Task: estimate the HSE06 result for Zn-on-Si substitutional defect near the amorphous SiO₂/amorphous InGaZnO₄ heterointerface (5.3 Å into the amorphous SiO2 from interface 1, at a site bonded to 4 O) (remark: one site in one model; a metastable level; this method missed its lab check).
Answer: trap energy ET − EV for the -1/-2 transition, with respect to the a-InGaZnO₄ valence band 2.50 eV, separation between the amorphous InGaZnO₄ conduction-band edge and the -1/-2 trap level, EC − Et 0.13 eV, trap energy ET − EV for the -1/-2 transition, with respect to the a-SiO₂ valence band 3.23 eV and separation between the amorphous SiO₂ conduction-band edge and the -1/-2 trap level, EC − Et 4.25 eV

Task: estimate the HISS result for a single oxygen vacancy flanked by 2 N that substitute for 2 O, near the interface of amorphous Al₂O₃ on amorphous InGaZnO₄ (2.4 Å into the amorphous InGaZnO4 from interface 1) (remark: one site in one model; involves a charge at which two N have bonded as N2 or its anion; the defect moves or rebonds away from this site; includes a wider rearrangement of the stack; an unsure charge correction; the same calculation in HSE06 missed its lab check).
Answer: trap energy ET − EV for the +6/+5 transition, with respect to the a-InGaZnO₄ valence band 1.61 eV